Simulation summary

## triclinic BaZn$_{2}$B$_{2}$O$_{6}$ (space group P$\bar{1}$, no. 2), Ag replacing Zn, on 1 of 6 sublattice sites
DFT (r2SCAN) results
total spin moment per cell: 1 μB
largest local magnetic moment (spin contribution): 0.357 μB

## InGaAl2P4 (space group I-42m), neutral P vacancy, 40-atom cell, from the pure elements
hybrid DFT (HSE06) results
remark: doubtful: it includes the strain energy of another functional's geometry
formation enthalpy: 4.11 eV

## monoclinic Si$_{3}$Te$_{4}$ (space group C2/m, no. 12)
MS2 results
theoretical VBM–CBM gap: 0.00 eV

## TaWSe4 (space group P-6m2), Sb substituting for W, 1 in 4
DFT (r2SCAN) results
mean density of states in a window of roughly ±0.4 eV centred on E$_{F}$: 0.440 states/eV per atom

## cubic Ti$_{4}$Ni$_{3}$PtGe$_{4}$ (space group P$\bar{4}$3m, no. 215)
DFT (PBEsol) results
polycrystalline longitudinal sound velocity: 5.923 km/s
S-wave velocity of the polycrystalline material: 3.258 km/s
Debye temperature derived from elastic moduli: 435.5 K

## delafossite PtCoO$_{2}$, Pb replacing Co, on 1 of 7 sublattice sites
DFT (r2SCAN) results
cell parameter a: 2.897 Å
lattice constant c: 17.96 Å
average distance from the impurity site to the 6 nearest atoms: 2.147 Å
relative change in volume per atom: 6.363 %

## Nb6CN2, (10-10) film, about 9 Å thick (on the ordered crystal's own axes), with Ta for the outermost Nb
DFT (PBEsol) results
mean distance to the closest neighbouring atom: 2.096 Å
out-of-plane distance between the outermost atoms: 7.667 Å
substituent–host nearest-neighbor distance in the film: 1.994 Å

## tetragonal Rh$_{2}$In$_{2}$Sn(101) surface (space group P4/mbm, no. 127), 11.4 Å thick film
hybrid DFT (HSE06) results
remark: doubtful: it includes the strain energy of another functional's geometry
E$_{surf}$: 1.20 J m⁻²